Simulation summary

HSE06 hybrid DFT gives H interstitial near the amorphous Hf₀.₅Zr₀.₅O₂/amorphous SiO₂ interface (0.1 Å into the amorphous Hf0.5Zr0.5O2 from interface 1, bonded to 1 O at charge +1, bonded to 1 Hf at charge -1) (remark: one site in one model; includes a wider rearrangement of the stack; not converged with the cell's size; its depth differs with its charge; this method missed its lab check) a thermodynamic charge-state transition energy (+1/-1) measured from the valence band top of amorphous Hf₀.₅Zr₀.₅O₂ of 3.61 eV, a (+1/-1) charge transition level below the CBM of amorphous Hf₀.₅Zr₀.₅O₂ of 1.70 eV, a thermodynamic charge-state transition energy (+1/-1) measured from the valence band top of amorphous SiO₂ of 4.39 eV and a (+1/-1) charge transition level below the CBM of amorphous SiO₂ of 3.08 eV.